Simulation summary

La2P2PdPt in P-6m2, hexagonal, under biaxial strain of +2% in the (0001) plane by HSE06 → lowest zone-center optical phonon frequency (negative if imaginary) 71.99 cm^-1
Cd2Zn3S2Te3 in R3m, at 1.5 GPa by PBEsol → lowest zone-center optical phonon frequency (negative if imaginary) 22.83 cm^-1
LiZn2AlSe4 in I-42m by HSE06 → lowest zone-center optical phonon frequency (negative if imaginary) 78.54 cm^-1
NaLi2O9 in Imm2 by r2SCAN → lowest zone-center optical phonon frequency (negative if imaginary) 115.3 cm^-1